| Formula | Symmetry | Case | Method | Remark | Result |
|---|---|---|---|---|---|
| Pb2Ag2CTe | P-6m2 | - | DFT-LDA | - | N(E) within ~0.2 eV of E_F 0.292 states/eV per atom |
| RuPtInSb | Cm | biaxially strained by -1.2% in the (001) plane | DFT (PBE) | - | N(E) within ~0.2 eV of E_F 0.482 states/eV per atom; E(ε) − E(0) 4.096 meV atom⁻¹; average in-plane stress (tensile positive) -2.809 GPa |
| CdHgSTe | R3m | at 1 GPa | Stillinger-Weber (force field) | without LO-TO splitting | ω_max(Γ) 335 cm^-1 |
| InBCO | - | free-standing 2D crystal | GLLB-SC | - | direction-averaged hole mass m_h (harmonic mean) 0.378 mₑ |
| SnSeO4 | Pnma | - | AM05 | - | computed lowest direct band-gap energy E_dir 2.751 eV |
| Co2Pt3PdNi2 | Pmm2 | biaxially strained by -2% in the (100) plane | EAM (force field) | - | E(ε) − E(0) 5.944 meV atom⁻¹; average in-plane stress (tensile positive) -3.881 GPa |
| CoCu | Pmmn | on the lattice of PtCu | RPBE | - | total magnetic moment per atom 0.9 μB per atom |
| AlB2P3 | P3m1 | - | HSE06@PBE | - | computed lowest direct band-gap energy E_dir 2.277 eV |
| Si3GeN4SeO | P1 | -1.5% biaxial strain in the (100) plane | DFT (r2SCAN) | - | a 4.914 Å; cell length b 5.447 Å; cell length c 5.470 Å; volumetric mass density 4.023 g/cm3; mean NN distance 1.756 Å; shortest Se nearest-neighbour distance 2.222 Å |
| Be2TaVGa2 | P-6m2 | - | MACE-MPA-0 (machine-learned potential) | - | mean atomic volume 13 Å^3/atom |
| Zn4TeSe3 | P-43m | - | DFT (PBEsol) | without LO-TO splitting | ω_max(Γ) 205 cm^-1 |
| NbSi6C7 | R3m | +2% (0001) biaxial strain, out-of-plane dimension fixed | DFT (PBE) | - | N(E) within ~0.4 eV of E_F 0.172 states/eV per atom; E(ε) − E(0) 14.17 meV atom⁻¹; average in-plane stress (tensile positive) 9.810 GPa |
| Mo3TlTe3 | P63/m | biaxially strained by -1.5% in the (10-10) plane | LAK | - | E(ε) − E(0) 4.886 meV atom⁻¹; average in-plane stress (tensile positive) -1.751 GPa |
| Mg5ZnSe6 | C2/m | - | MACE-MPA-0 (machine-learned potential) | - | bulk modulus 63 GPa |
| KO4I | F-43m | - | MACE-MPA-0 (machine-learned potential) | - | softest optical mode frequency at q = 0 (negative if unstable) -113.3 cm^-1 |
| V2WP3 | P-62c | - | DFT (r2SCAN) | - | N(E) within ~0.4 eV of E_F 0.446 states/eV per atom |